Simulation summary

The point defect N_Se in ZnSe was studied in DD-RSH-CAM, where its distance from the N atom to its nearest neighbour, Zn (charge 0) equals 1.97 Å and its displacement of the N atom from the lattice site (charge 0) equals 0.47 Å.

The point defect Naᵢ in GaAs (charge state +1, free-carrier scattering neglected, defect concentration 1 × 10²⁰ cm⁻³, T = 300 K, RTA) was studied in r²SCAN + T-matrix and Boltzmann transport (remark: this method missed its lab check on dopants that give free carriers; the defect's scattering is probably a little low), where its phonon frequency (below which 50% of the heat is carried) equals 1.6 THz and its phonon mean free path (below which 50% of the heat is carried) equals 270 nm.

HfCl4 adsorbed on a full inhibitor layer of butylphosphonic acid (bound by BuPO3H2 + OH* → PC4H10O3* + H2O; 4.5 per nm²) on hydroxylated monoclinic ZrO2(-111), with 4.5 bridging OH per nm² (1.33 nm² cell, gas at 10 Pa) was studied in transition-state theory on HSE06-D3(BJ)//r²SCAN+rVV10 (remark: not checked against measurements; the reference layer relaxed to a lower form; with estimated vibrations), where its log10 of the equilibrium fractional coverage by the intact molecule, ignoring reactions (250 °C) equals -0.1.

gaseous Ta(NH2) (name: amidotantalum) was studied in ωB97M-V//ωB97X-D3(BJ), where its change in the anion's energy on relaxing from the neutral's geometry equals -0.02 eV.